Calculated properties

NiAs-type BaO (P63/mmc), -1.2% uniaxial strain along [1-100] | rigid-ion Morse (force field) | lowest q = 0 optical phonon frequency ν_opt (minus sign if imaginary): 84.89 cm-1
CdSe (Fm-3m), +1.2% biaxial strain in the (110) plane | PET-MAD-S 1.6 (machine-learned potential) | lowest q = 0 optical phonon frequency ν_opt (minus sign if imaginary): 78.50 cm-1
LuLiSTe (R-3m, No. 166) | PBEsol | lowest q = 0 optical phonon frequency ν_opt (minus sign if imaginary): 54.14 cm-1 | direction-averaged optical dielectric constant: 7.210 | n_avg (long-wavelength limit, mean over directions): 2.685 | optical anisotropy Δn (n_e − n_o): -0.039
Cd3SeC3 (P-6m2, No. 187) | SevenNet-l3i5 (machine-learned potential) | lowest q = 0 optical phonon frequency ν_opt (minus sign if imaginary): -137.8 cm-1
W4Cr (I4/m, No. 87) | SevenNet-l3i5 (machine-learned potential) | lowest q = 0 optical phonon frequency ν_opt (minus sign if imaginary): 98.66 cm-1
ScGa2 (P6/mmm, No. 191) | PBEsol | lowest q = 0 optical phonon frequency ν_opt (minus sign if imaginary): 52.74 cm-1
V5Pt (Cmmm), on the lattice of V5Ni | HSE06 | lowest q = 0 optical phonon frequency ν_opt (minus sign if imaginary): 156.0 cm-1
Sn2O3 (R-3), +2.4% biaxial strain in the (0001) plane, other dimensions held | rVV10 | lowest q = 0 optical phonon frequency ν_opt (minus sign if imaginary): 104.7 cm-1
Rb4Li2BiSb (Amm2), -1.5% uniaxial strain along [001] | HSE12 | lowest q = 0 optical phonon frequency ν_opt (minus sign if imaginary): 41.41 cm-1
CaAuInGa (C2/m, No. 12), at p = 4.5 GPa | PBEsol | lowest q = 0 optical phonon frequency ν_opt (minus sign if imaginary): 69.20 cm-1
HfZrS3Te (Cm, No. 8) | rVV10 | lowest q = 0 optical phonon frequency ν_opt (minus sign if imaginary): 59.26 cm-1
RaCd2As2 (P-3m1, No. 164) | PBEsol | lowest q = 0 optical phonon frequency ν_opt (minus sign if imaginary): 53.01 cm-1
MgZnPbSnTe4 (P2/m, No. 10) | PBEsol | lowest q = 0 optical phonon frequency ν_opt (minus sign if imaginary): 23.83 cm-1
CrFe4Co (F-43m, No. 216) | PBEsol (remark: doubtful) | lowest q = 0 optical phonon frequency ν_opt (minus sign if imaginary): 94.36 cm-1
Eu2GaAl (R3m, No. 160) | rVV10 | lowest q = 0 optical phonon frequency ν_opt (minus sign if imaginary): 83.96 cm-1
Zn2PtO4 (Cmmm, No. 65) | MACE-MPA-0 (machine-learned potential) | lowest q = 0 optical phonon frequency ν_opt (minus sign if imaginary): 43.58 cm-1